Simulation summary

[r²SCAN] Si: silicon with 1 B added and 3 Si removed, in charge state −2, structure 908150: E_rel (start = 0) = -1.85 eV
[PBEsol] HfO2: polar orthorhombic HfO2 with 1 Sr and 2 H added, and 1 Hf and 1 O removed, in charge state +1, structure 45a5d8: E_rel (start = 0) = -0.08 eV